Relaxed structures from a DFT study of these cases:
- a Si dangling bond (backed by one Ge, one O and one Si) with P in place of the Si near the interface of SiO2 on Si0.5Ge0.5(001) strained to Si
- a Si dangling bond (backed by one Ge, one O and one Si) near the interface of SiO2 on Si0.5Ge0.5(001) strained to Si

They can include metastable forms and reference structures, such as a clean host or a free molecule. Learned potentials proposed many of the starting structures, and made any amorphous part.

A periodic cell (Ge44H5O69PSi88, charge -2), relaxed in r2SCAN:
207
Lattice="10.8886 0 0 0 10.8886 0 0.5626 0.159 30.5215" pbc="T T T"
O 2.846 8.156 0.112
O 8.397 2.643 0.238
P 1.508 1.334 0.561
Si 1.678 7.092 0.609
Si 4.366 4.159 0.674
Si 9.133 9.108 0.748
Si 3.888 9.331 0.651
Si 7.282 1.543 0.771
Si 9.487 3.734 0.844
Si 7.505 7.352 0.767
Si 2.791 5.414 1.892
Ge 5.608 8.245 1.937
Ge 5.711 2.797 2.046
Si 8.331 5.463 1.972
Ge 0.118 8.236 1.972
Si 2.717 10.891 1.991
Ge 0.201 2.557 2.118
Si 8.269 10.806 2.113
Ge 4.187 1.374 3.333
Ge 4.209 6.776 3.317
Si 1.549 4.059 3.383
Ge 9.699 6.776 3.424
Si 1.474 9.539 3.445
Ge 9.648 1.246 3.525
Si 7.037 4.15 3.457
Si 6.881 9.54 3.482
Si 2.875 8.176 4.738
Si 2.895 2.761 4.779
Si 8.346 2.76 4.814
Ge 0.162 5.359 4.83
Ge 5.568 5.418 4.82
Si 8.299 8.184 4.778
Ge 5.514 10.877 4.848
Ge 0.135 10.789 4.938
Ge 1.557 1.372 6.219
Ge 6.978 1.38 6.209
Si 4.2 4.071 6.226
Ge 1.575 6.787 6.195
Ge 6.986 6.813 6.221
Si 4.148 9.497 6.22
Si 9.661 4.044 6.254
Si 9.597 9.462 6.269
Ge 5.598 2.764 7.628
Si 2.869 5.395 7.624
Si 8.3 5.385 7.604
Ge 0.152 8.155 7.617
Ge 5.576 8.205 7.621
Si 2.838 10.835 7.619
Si 8.275 10.843 7.618
Ge 0.16 2.733 7.656
Ge 4.187 1.347 8.997
Ge 9.622 1.333 9.046
Si 1.556 4.066 9.045
Si 6.994 4.078 9.044
Ge 4.194 6.794 9.046
Ge 9.646 6.755 9.015
Si 1.516 9.509 9.032
Si 6.953 9.534 9.043
Si 2.896 2.735 10.43
Ge 5.606 5.397 10.45
Ge 11.038 5.368 10.438
Si 2.855 8.201 10.435
Si 8.304 8.162 10.377
Ge 5.555 10.871 10.43
Si 8.308 2.746 10.454
Ge 11.02 10.818 10.456
Ge 1.571 1.335 11.831
Ge 1.552 6.763 11.834
Ge 7.014 6.798 11.848
Si 9.599 9.461 11.811
Si 4.164 9.56 11.837
Ge 6.926 1.385 11.862
Si 4.227 4.055 11.854
Si 9.664 4.054 11.867
Ge 11.082 2.723 13.236
Si 2.918 5.391 13.236
Ge 10.969 8.108 13.197
Ge 5.593 8.242 13.178
Si 8.228 10.785 13.162
Si 8.342 5.399 13.266
Si 2.866 10.869 13.305
Ge 5.568 2.785 13.361
Ge 9.617 1.238 14.483
Si 1.602 4.064 14.639
Ge 4.27 6.844 14.607
Si 1.466 9.434 14.55
Si 7.027 4.141 14.733
Ge 9.642 6.767 14.745
Si 6.919 9.531 14.663
Ge 4.167 1.388 14.811
Si 10.933 10.704 15.847
Si 8.385 2.649 15.945
Si 2.812 8.162 15.958
Ge 11.139 5.38 16.074
Ge 5.821 5.705 16.106
Si 8.269 8.228 16.068
Si 3.028 2.991 16.206
Ge 5.626 10.887 16.166
O 1.075 0.854 16.595
Si 10.087 3.6 17.225
Si 4.239 4.599 17.344
Si 7.33 1.161 17.406
Si 1.841 6.571 17.381
Si 3.99 9.597 17.35
Si 9.437 9.743 17.353
Si 0.809 1.996 17.709
O 2.305 2.64 17.703
Ge 6.948 7.178 17.768
O 3.078 5.629 17.921
O 8.42 10.922 17.925
H 3.082 10.541 18.064
O 5.026 3.971 18.636
H 9.659 3.988 18.584
O 6.833 2.01 18.723
O 1.125 7.199 18.713
O 10.004 8.96 18.695
Si 5.353 8.557 18.886
O 0.352 1.226 19.066
Si 6.341 3.406 19.373
O 7.563 4.48 19.441
Si 10.653 7.669 19.434
O 9.612 6.414 19.484
Si 8.022 6.04 19.648
O 5.949 9.851 19.746
O 4.769 7.541 20.058
Si 10.946 1.25 20.643
O 5.875 3.111 20.884
O 11.069 8.143 20.933
O 9.356 1.194 21.017
O 0.691 2.615 21.207
O 7.763 6.346 21.248
Si 5.657 10.419 21.235
O 4.662 0.802 21.308
O 0.718 10.787 21.27
O 3.283 3 21.522
Si 4.74 2.362 21.742
Si 4.584 7.684 21.66
Si 10.948 9.438 21.889
O 7.055 10.913 21.861
O 1.598 4.985 21.955
O 3.06 7.283 22.03
Si 8.614 0.26 22.127
Si 1.808 3.363 22.091
O 4.952 9.214 22.075
O 9.364 9.713 22.136
O 5.542 6.69 22.493
Si 7.043 6.131 22.685
Si 2.354 6.091 22.864
O 7.021 4.57 23.145
O 5.234 2.551 23.278
O 0.788 9.163 23.299
O 8.771 0.953 23.573
O 1.571 2.821 23.591
O 3.503 5.251 23.636
O 7.731 6.984 23.883
O 1.388 6.721 23.993
Si 6.237 3.519 24.109
H 2.019 3.233 24.338
Si 0.68 8.086 24.495
O 10.039 7.741 24.791
O 7.244 2.575 24.948
Si 8.112 1.21 25.02
O 5.381 4.382 25.179
Si 3.948 5.117 25.175
Si 8.591 7.234 25.234
O 7.186 10.816 25.423
O 2.786 4.184 25.819
O 4.044 6.577 25.844
O 1.344 8.683 25.825
O 8.714 5.832 26.046
O 9.327 1.426 26.063
O 7.968 8.395 26.187
O 5.446 8.826 26.199
H 2.874 10.619 26.348
Si 6.876 9.574 26.434
O 0.756 2.715 26.628
Si 4.554 7.67 26.929
Si 2.176 9.486 26.964
Si 2.028 3.584 27.12
Si 10.174 2.252 27.165
O 9.364 3.623 27.487
Si 8.961 5.198 27.524
O 3.267 8.422 27.558
O 3.074 2.629 27.883
O 5.234 4.173 27.947
O 6.88 10.209 27.924
O 1.604 4.835 28.034
O 5.421 6.85 28.026
O 1.187 10.05 28.111
O 10.164 6.051 28.224
O 5.344 1.482 28.295
O 7.578 5.329 28.335
O 10.416 1.237 28.405
Si 4.518 2.844 28.58
Si 5.999 5.451 28.625
Si 6.135 0.258 29.027
Si 0.579 5.545 29.068
Si 11.087 10.83 29.14
O 9.98 9.788 29.697
O 1.402 6.727 29.793
O 5.081 10.227 29.836
H 7.744 7.275 29.86
O 7.247 0.94 29.965
O 4.353 3.177 30.147
O 10.929 4.434 30.091
O 5.737 5.394 30.22
O 0.962 0.396 30.494

A periodic cell (Ge44H5O69PSi88, charge -1, net moment 1 μB), relaxed in r2SCAN:
207
Lattice="10.8886 0 0 0 10.8886 0 0.5626 0.159 30.5215" pbc="T T T"
O 2.845 8.152 0.124
O 8.395 2.64 0.244
P 1.5 1.324 0.548
Si 1.676 7.083 0.602
Si 3.893 9.329 0.642
Si 4.368 4.158 0.662
Si 9.139 9.104 0.744
Si 7.28 1.536 0.762
Si 9.491 3.733 0.829
Si 7.505 7.344 0.754
Si 2.794 5.41 1.891
Ge 5.611 8.235 1.933
Ge 5.711 2.792 2.038
Si 8.333 5.463 1.971
Ge 0.122 8.227 1.972
Si 2.72 10.891 1.989
Ge 0.202 2.555 2.114
Si 8.271 10.806 2.111
Ge 4.19 1.374 3.33
Ge 4.212 6.77 3.314
Si 1.547 4.058 3.382
Ge 9.701 6.773 3.423
Si 1.474 9.538 3.442
Ge 9.653 1.244 3.519
Si 7.032 4.147 3.452
Si 6.879 9.538 3.479
Si 2.878 8.173 4.738
Si 2.896 2.757 4.781
Si 8.346 2.756 4.813
Ge 0.164 5.363 4.831
Ge 5.568 5.418 4.819
Si 8.301 8.181 4.782
Ge 5.515 10.88 4.845
Ge 0.136 10.791 4.936
Ge 1.554 1.373 6.218
Ge 6.975 1.381 6.207
Si 4.201 4.072 6.227
Ge 1.573 6.792 6.194
Ge 6.981 6.813 6.22
Si 4.151 9.501 6.217
Si 9.661 4.047 6.251
Si 9.6 9.465 6.269
Ge 5.6 2.763 7.631
Si 2.871 5.403 7.626
Si 8.302 5.39 7.607
Ge 0.153 8.154 7.622
Ge 5.576 8.205 7.622
Si 2.839 10.84 7.62
Si 8.278 10.849 7.623
Ge 0.161 2.733 7.656
Ge 9.626 1.336 9.048
Ge 4.188 1.35 8.998
Si 1.553 4.07 9.044
Si 6.991 4.082 9.047
Ge 4.198 6.798 9.047
Ge 9.649 6.756 9.018
Si 1.513 9.513 9.034
Si 6.95 9.539 9.044
Si 2.895 2.738 10.432
Ge 11.037 5.372 10.442
Si 2.855 8.203 10.44
Si 8.303 8.164 10.38
Ge 5.553 10.88 10.436
Si 8.308 2.747 10.458
Ge 5.605 5.405 10.455
Ge 11.021 10.827 10.46
Ge 1.567 1.344 11.836
Ge 1.546 6.77 11.837
Si 9.598 9.469 11.81
Si 4.168 9.564 11.845
Ge 6.921 1.392 11.865
Si 4.225 4.062 11.857
Si 9.665 4.058 11.872
Ge 7.011 6.805 11.854
Ge 11.079 2.724 13.247
Si 2.916 5.402 13.243
Ge 10.965 8.111 13.202
Ge 5.591 8.242 13.186
Si 8.225 10.794 13.165
Si 8.343 5.407 13.274
Si 2.866 10.878 13.311
Ge 5.566 2.789 13.364
Ge 9.613 1.242 14.49
Si 1.599 4.07 14.645
Ge 4.272 6.847 14.614
Si 1.463 9.438 14.551
Si 7.024 4.145 14.736
Si 6.918 9.535 14.666
Ge 4.172 1.391 14.815
Ge 9.643 6.772 14.751
Si 10.936 10.713 15.854
Si 8.382 2.654 15.953
Si 2.811 8.165 15.963
Ge 11.136 5.382 16.083
Ge 5.821 5.708 16.115
Si 8.268 8.231 16.075
Si 3.027 2.992 16.211
Ge 5.624 10.887 16.172
O 1.078 0.87 16.586
Si 10.085 3.603 17.235
Si 7.326 1.165 17.413
Si 4.24 4.598 17.353
Si 1.839 6.576 17.387
Si 3.987 9.6 17.356
Si 9.441 9.747 17.361
Si 0.809 1.998 17.716
O 2.304 2.647 17.706
Ge 6.948 7.184 17.776
O 3.076 5.63 17.915
O 8.419 10.925 17.919
H 3.074 10.55 18.053
O 5.027 3.971 18.639
H 9.655 3.994 18.59
O 6.831 2.012 18.725
O 1.125 7.204 18.715
O 10.008 8.962 18.695
Si 5.349 8.562 18.895
O 11.234 1.214 19.059
Si 6.342 3.408 19.382
O 7.563 4.484 19.433
Si 10.655 7.672 19.443
O 9.613 6.417 19.48
Si 8.027 6.039 19.655
O 5.95 9.856 19.744
O 4.768 7.54 20.056
Si 10.949 1.248 20.642
O 5.88 3.112 20.89
O 11.07 8.145 20.938
O 9.359 1.194 21.017
O 0.699 2.618 21.185
O 7.764 6.346 21.248
Si 5.66 10.421 21.239
O 4.666 0.804 21.307
O 0.724 10.787 21.268
O 3.288 3.003 21.516
Si 4.741 2.363 21.746
Si 4.583 7.683 21.662
O 1.601 4.985 21.943
Si 10.953 9.441 21.896
O 7.06 10.912 21.86
O 3.059 7.284 22.027
Si 8.618 0.262 22.13
Si 1.81 3.364 22.08
O 4.955 9.213 22.072
O 9.37 9.716 22.141
O 5.542 6.685 22.488
Si 7.042 6.128 22.687
Si 2.354 6.089 22.859
O 7.023 4.567 23.144
O 5.233 2.551 23.282
O 0.794 9.164 23.303
O 8.773 0.959 23.574
O 1.566 2.817 23.578
O 3.503 5.25 23.631
O 7.727 6.983 23.884
O 1.385 6.715 23.986
Si 6.239 3.518 24.111
H 2.022 3.22 24.325
Si 0.681 8.079 24.493
O 10.038 7.738 24.786
Si 8.109 1.208 25.02
O 7.243 2.575 24.953
O 5.384 4.387 25.179
Si 3.947 5.115 25.17
Si 8.591 7.231 25.231
O 7.183 10.812 25.417
O 2.79 4.172 25.812
O 4.035 6.571 25.848
O 1.344 8.665 25.829
O 8.714 5.829 26.045
O 9.319 1.418 26.072
O 7.968 8.391 26.187
O 5.444 8.821 26.193
H 2.865 10.616 26.345
Si 6.875 9.569 26.424
O 0.754 2.708 26.625
Si 4.552 7.667 26.925
Si 2.175 9.477 26.96
Si 2.027 3.578 27.11
Si 10.172 2.247 27.163
O 9.366 3.62 27.493
Si 8.96 5.194 27.52
O 3.269 8.422 27.562
O 3.067 2.626 27.889
O 5.231 4.17 27.948
O 6.879 10.204 27.917
O 1.604 4.834 28.021
O 5.422 6.849 28.026
O 1.183 10.037 28.111
O 10.158 6.049 28.229
O 5.345 1.482 28.296
O 7.579 5.325 28.338
O 10.42 1.237 28.411
Si 4.514 2.842 28.576
Si 5.998 5.449 28.616
Si 6.136 0.254 29.015
Si 0.581 5.54 29.055
Si 11.086 10.823 29.131
O 9.977 9.785 29.699
O 1.402 6.719 29.792
H 7.755 7.269 29.846
O 5.083 10.223 29.832
O 7.249 0.927 29.964
O 4.35 3.172 30.148
O 10.939 4.427 30.084
O 5.738 5.394 30.217
O 0.963 0.378 30.494

A periodic cell (Ge44H5O69PSi88), relaxed in r2SCAN:
207
Lattice="10.8886 0 0 0 10.8886 0 0.5626 0.159 30.5215" pbc="T T T"
O 2.847 8.146 0.135
O 8.394 2.636 0.251
P 1.491 1.311 0.531
Si 4.368 4.151 0.646
Si 1.677 7.071 0.591
Si 3.9 9.323 0.631
Si 7.507 7.33 0.737
Si 9.146 9.096 0.738
Si 7.278 1.526 0.752
Si 9.498 3.728 0.815
Si 2.797 5.402 1.886
Ge 5.616 8.222 1.926
Ge 5.71 2.785 2.029
Si 8.336 5.46 1.969
Ge 0.128 8.216 1.968
Si 2.724 10.89 1.982
Ge 0.208 2.55 2.106
Si 8.273 10.803 2.107
Ge 4.193 1.369 3.324
Ge 4.216 6.761 3.306
Si 1.545 4.056 3.381
Si 7.026 4.141 3.446
Ge 9.704 6.768 3.419
Si 1.474 9.536 3.436
Ge 9.661 1.239 3.51
Si 6.878 9.533 3.474
Si 2.883 8.167 4.735
Si 2.897 2.75 4.783
Si 8.35 2.748 4.809
Ge 0.167 5.367 4.831
Ge 5.568 5.417 4.817
Si 8.303 8.173 4.787
Ge 5.517 10.882 4.843
Ge 0.139 10.791 4.934
Ge 1.552 1.369 6.216
Ge 6.975 1.379 6.205
Si 9.665 4.047 6.245
Si 4.206 4.069 6.226
Ge 1.574 6.793 6.193
Ge 6.976 6.808 6.218
Si 4.156 9.501 6.213
Si 9.608 9.464 6.27
Ge 5.605 2.757 7.636
Si 2.877 5.407 7.63
Si 8.306 5.393 7.611
Ge 0.157 8.149 7.628
Ge 5.579 8.202 7.625
Si 2.843 10.844 7.622
Si 8.285 10.853 7.629
Ge 0.164 2.731 7.657
Ge 4.193 1.349 9.002
Si 1.553 4.071 9.046
Ge 9.656 6.752 9.023
Si 1.514 9.515 9.037
Si 6.951 9.539 9.046
Ge 9.634 1.336 9.053
Si 6.99 4.082 9.052
Ge 4.206 6.797 9.051
Si 2.898 2.736 10.435
Ge 11.04 5.373 10.449
Si 2.859 8.2 10.446
Si 8.307 8.161 10.385
Ge 5.557 10.883 10.443
Si 8.312 2.745 10.466
Ge 5.608 5.409 10.463
Ge 11.027 10.832 10.467
Ge 1.568 1.349 11.843
Ge 1.545 6.773 11.843
Si 9.601 9.472 11.812
Ge 6.919 1.396 11.871
Si 4.227 4.064 11.862
Si 9.669 4.058 11.879
Ge 7.013 6.808 11.861
Si 4.174 9.563 11.852
Ge 10.965 8.112 13.209
Ge 5.594 8.24 13.196
Si 8.226 10.798 13.17
Ge 11.079 2.721 13.259
Si 2.917 5.408 13.251
Si 8.348 5.411 13.281
Si 2.87 10.883 13.318
Ge 5.567 2.79 13.371
Ge 9.613 1.241 14.498
Ge 4.277 6.845 14.622
Si 1.465 9.44 14.555
Si 1.6 4.072 14.652
Si 7.027 4.146 14.741
Si 6.921 9.536 14.671
Ge 4.177 1.391 14.822
Ge 9.647 6.774 14.759
Si 10.941 10.717 15.862
Si 8.384 2.654 15.96
Si 2.813 8.164 15.966
Ge 11.137 5.382 16.091
Ge 5.825 5.709 16.123
Si 8.272 8.232 16.082
Si 3.03 2.991 16.219
Ge 5.625 10.885 16.179
O 1.085 0.883 16.576
Si 10.086 3.604 17.244
Si 7.326 1.166 17.422
Si 4.243 4.596 17.36
Si 1.84 6.577 17.394
Si 3.986 9.599 17.363
Si 9.447 9.749 17.371
Si 0.811 1.997 17.722
O 2.306 2.649 17.71
Ge 6.952 7.187 17.782
O 3.078 5.63 17.91
O 8.421 10.926 17.915
H 3.066 10.553 18.044
O 5.029 3.97 18.642
H 9.652 3.998 18.596
O 6.829 2.013 18.727
O 1.128 7.208 18.716
O 10.012 8.961 18.698
Si 5.349 8.563 18.902
O 11.232 1.201 19.052
Si 6.343 3.408 19.39
O 7.564 4.485 19.425
O 9.616 6.417 19.475
Si 10.658 7.672 19.451
Si 8.032 6.036 19.66
O 5.948 9.86 19.741
O 4.771 7.537 20.055
Si 10.952 1.243 20.641
O 5.883 3.115 20.896
O 11.072 8.143 20.943
O 9.362 1.191 21.012
O 0.705 2.618 21.166
O 7.766 6.342 21.248
Si 5.661 10.423 21.24
O 4.669 0.806 21.305
O 0.728 10.784 21.267
O 3.291 3.004 21.515
Si 4.584 7.681 21.664
Si 4.742 2.363 21.751
O 1.6 4.984 21.938
Si 10.957 9.442 21.901
O 7.064 10.91 21.855
O 3.06 7.282 22.024
Si 8.621 0.261 22.128
Si 1.809 3.363 22.072
O 4.957 9.212 22.068
O 9.374 9.716 22.143
O 5.545 6.685 22.488
Si 7.044 6.125 22.689
Si 2.355 6.086 22.855
O 7.025 4.565 23.147
O 5.234 2.549 23.286
O 0.798 9.163 23.307
O 8.772 0.962 23.571
O 1.555 2.812 23.566
O 3.505 5.246 23.626
O 7.734 6.982 23.881
O 1.389 6.712 23.986
Si 6.241 3.516 24.114
H 2.016 3.206 24.314
Si 0.686 8.075 24.494
O 10.045 7.733 24.794
Si 8.108 1.205 25.016
O 7.243 2.573 24.959
O 5.386 4.387 25.181
Si 3.948 5.11 25.164
Si 8.596 7.227 25.228
O 7.184 10.806 25.412
O 2.792 4.162 25.805
O 4.03 6.564 25.85
O 1.351 8.662 25.83
O 8.714 5.821 26.042
O 9.317 1.409 26.072
O 7.97 8.383 26.187
O 5.445 8.815 26.188
Si 6.877 9.561 26.414
H 2.867 10.618 26.354
O 0.754 2.697 26.623
Si 4.553 7.662 26.919
Si 2.18 9.473 26.958
Si 2.028 3.569 27.099
Si 10.172 2.24 27.157
O 9.371 3.614 27.497
Si 8.959 5.187 27.512
O 3.276 8.421 27.567
O 3.066 2.617 27.884
O 5.23 4.164 27.947
O 6.881 10.196 27.911
O 1.607 4.825 28.014
O 5.423 6.845 28.025
O 1.188 10.025 28.118
O 10.156 6.042 28.229
O 5.347 1.478 28.298
O 7.581 5.318 28.339
O 10.419 1.23 28.412
Si 4.511 2.836 28.567
Si 6 5.445 28.606
Si 6.139 0.246 29.002
Si 0.583 5.533 29.04
Si 11.082 10.813 29.121
O 9.973 9.776 29.698
O 1.403 6.711 29.787
H 7.761 7.264 29.829
O 5.086 10.218 29.826
O 7.252 0.911 29.961
O 4.341 3.164 30.143
O 10.95 4.421 30.081
O 5.741 5.388 30.212
O 0.954 0.363 30.498

A periodic cell (Ge44H5O69PSi88), relaxed in HSE06:
207
Lattice="10.8886 0 0 0 10.8886 0 0.5626 0.159 30.5215" pbc="T T T"
O 2.855 8.142 0.155
O 8.391 2.639 0.275
P 1.498 1.307 0.545
Si 4.375 4.154 0.648
Si 1.687 7.066 0.603
Si 3.905 9.32 0.646
Si 7.279 1.525 0.765
Si 9.495 3.727 0.835
Si 7.519 7.33 0.759
Si 9.157 9.099 0.751
Si 2.809 5.403 1.895
Ge 5.623 8.218 1.938
Ge 5.707 2.782 2.037
Si 8.338 5.458 1.989
Ge 0.133 8.211 1.978
Si 2.719 10.883 1.992
Ge 0.214 2.54 2.112
Si 8.275 10.801 2.115
Ge 4.19 1.367 3.331
Ge 4.22 6.761 3.317
Si 1.553 4.052 3.382
Ge 9.707 6.768 3.431
Si 1.476 9.532 3.447
Ge 9.662 1.237 3.518
Si 7.024 4.139 3.455
Si 6.882 9.532 3.482
Si 2.886 8.166 4.742
Si 2.898 2.749 4.788
Si 8.35 2.748 4.813
Ge 0.173 5.362 4.834
Ge 5.569 5.415 4.826
Si 8.306 8.174 4.793
Ge 5.517 10.881 4.846
Ge 0.138 10.787 4.941
Ge 1.553 1.368 6.22
Ge 6.975 1.377 6.206
Si 9.665 4.046 6.246
Si 4.205 4.068 6.231
Ge 1.576 6.789 6.196
Ge 6.978 6.806 6.223
Si 4.156 9.5 6.217
Si 9.605 9.462 6.275
Ge 5.605 2.756 7.635
Si 2.877 5.405 7.633
Si 8.308 5.389 7.61
Ge 0.157 8.146 7.627
Ge 5.579 8.201 7.627
Si 2.844 10.841 7.623
Si 8.284 10.851 7.63
Ge 0.162 2.729 7.658
Ge 4.194 1.348 9
Si 1.553 4.069 9.045
Si 6.992 4.081 9.049
Ge 9.655 6.75 9.022
Si 1.514 9.512 9.034
Si 6.951 9.538 9.046
Ge 9.632 1.335 9.053
Ge 4.205 6.797 9.052
Si 2.897 2.736 10.43
Ge 11.041 5.373 10.447
Si 2.855 8.2 10.443
Si 8.305 8.16 10.38
Ge 5.557 10.883 10.441
Si 8.309 2.744 10.464
Ge 5.609 5.407 10.458
Ge 11.026 10.829 10.461
Ge 1.568 1.346 11.836
Ge 1.543 6.774 11.842
Si 9.599 9.471 11.805
Si 4.169 9.565 11.846
Ge 6.918 1.396 11.871
Si 4.225 4.063 11.854
Si 9.665 4.058 11.872
Ge 7.011 6.808 11.855
Ge 11.077 2.72 13.245
Si 2.919 5.405 13.242
Ge 10.961 8.115 13.206
Ge 5.587 8.239 13.185
Si 8.226 10.793 13.163
Si 8.345 5.409 13.272
Si 2.868 10.881 13.312
Ge 5.561 2.79 13.365
Ge 9.615 1.24 14.486
Si 1.598 4.069 14.634
Ge 4.273 6.845 14.615
Si 1.466 9.443 14.552
Si 7.022 4.147 14.729
Si 6.915 9.533 14.659
Ge 4.171 1.388 14.816
Ge 9.639 6.775 14.75
Si 8.379 2.653 15.938
Si 10.937 10.716 15.855
Si 2.811 8.163 15.96
Ge 11.136 5.38 16.067
Ge 5.823 5.711 16.114
Si 8.254 8.226 16.071
Si 3.016 2.99 16.208
Ge 5.622 10.88 16.167
O 1.069 0.866 16.599
Si 10.079 3.606 17.215
Si 4.235 4.593 17.343
Si 9.432 9.743 17.345
Si 7.325 1.167 17.401
Si 1.835 6.572 17.379
Si 3.986 9.596 17.356
Si 0.798 2.004 17.717
O 2.29 2.654 17.692
Ge 6.944 7.182 17.782
O 3.072 5.627 17.891
O 8.418 10.928 17.887
H 3.068 10.552 18.031
O 5.029 3.968 18.619
H 9.633 4.017 18.557
O 6.828 2.021 18.7
O 1.112 7.198 18.694
O 10.001 8.948 18.662
Si 5.343 8.563 18.904
O 11.217 1.245 19.064
Si 6.336 3.406 19.373
O 7.556 4.482 19.421
Si 10.649 7.672 19.43
O 9.608 6.419 19.474
Si 8.029 6.029 19.66
O 5.937 9.859 19.74
O 4.768 7.543 20.059
Si 10.943 1.264 20.65
O 5.864 3.106 20.871
O 11.071 8.164 20.91
O 9.358 1.207 21.03
O 0.695 2.629 21.191
O 7.768 6.327 21.248
Si 5.657 10.422 21.238
O 4.664 0.801 21.303
O 0.72 10.798 21.255
O 3.282 2.996 21.523
Si 4.735 2.358 21.741
Si 4.59 7.685 21.666
O 7.062 10.908 21.843
Si 10.952 9.452 21.877
O 1.606 4.986 21.956
O 3.071 7.278 22.027
Si 8.616 0.26 22.127
Si 1.808 3.365 22.088
O 4.956 9.215 22.069
O 9.371 9.72 22.118
O 5.561 6.7 22.488
Si 7.052 6.125 22.691
Si 2.359 6.093 22.864
O 7.013 4.568 23.151
O 5.239 2.545 23.268
O 0.788 9.167 23.281
O 8.762 0.934 23.58
O 1.56 2.815 23.581
O 3.504 5.258 23.64
O 7.756 6.97 23.879
O 1.39 6.731 23.981
Si 6.234 3.51 24.107
H 2.007 3.22 24.329
Si 0.687 8.096 24.48
O 10.051 7.754 24.798
O 7.24 2.567 24.942
Si 8.104 1.204 25.02
O 5.37 4.359 25.18
Si 3.947 5.107 25.173
Si 8.607 7.236 25.228
O 7.18 10.815 25.439
O 2.781 4.178 25.816
O 1.361 8.699 25.801
O 4.054 6.556 25.858
O 8.738 5.838 26.05
O 9.317 1.425 26.066
O 7.968 8.39 26.178
O 5.449 8.813 26.213
Si 6.877 9.563 26.429
H 2.885 10.63 26.374
O 0.76 2.696 26.637
Si 4.554 7.657 26.93
Si 2.183 9.48 26.952
Si 2.031 3.569 27.11
Si 10.173 2.243 27.157
O 9.377 3.62 27.495
Si 8.972 5.193 27.515
O 3.264 8.411 27.553
O 3.083 2.624 27.88
O 6.88 10.193 27.928
O 5.256 4.156 27.956
O 1.607 4.809 28.04
O 5.412 6.838 28.041
O 1.18 10.021 28.107
O 10.168 6.038 28.241
O 5.348 1.476 28.32
O 7.59 5.334 28.332
O 10.413 1.221 28.401
Si 4.521 2.839 28.574
Si 6.011 5.444 28.612
Si 6.142 0.244 29.019
Si 0.587 5.527 29.059
Si 11.087 10.814 29.116
O 9.988 9.779 29.714
O 1.415 6.697 29.804
O 5.095 10.219 29.849
H 7.78 7.252 29.852
O 7.252 0.911 29.977
O 4.336 3.18 30.143
O 10.941 4.433 30.106
O 5.76 5.381 30.217
O 0.975 0.377 30.475
